Task: estimate the r²SCAN result for the (201) surface plane of tetragonal Ge2TaTi2 (P4/mbm).
Answer: work function 4.5 eV

Task: estimate the r²SCAN result for the (331) surface plane of full-Heusler Co2MnSb.
Answer: work function 4.2 eV

Task: estimate the r²SCAN result for the (100) surface of Pt12Si5 (P4/n).
Answer: work function 5.2 eV

Task: estimate the r²SCAN result for the (011) surface plane of orthorhombic Al2Co3Ge2 (Immm).
Answer: work function 4.5 eV

Q: What does r²SCAN give for the (151) surface of Co3Ga2Ge (Cmmm)?
A: The work function is 4.5 eV.

Task: estimate the r²SCAN result for the (201) surface plane of tetragonal CaGe2Pt4 (P42/mnm).
Answer: work function 4.3 eV

Task: estimate the r²SCAN result for the (210) surface of Hf2NbAl (Fm-3m).
Answer: work function 3.9 eV

Q: What does r²SCAN give for the (331) surface plane of cubic HfRu2Ti (Fm-3m)?
A: The work function is 4.0 eV.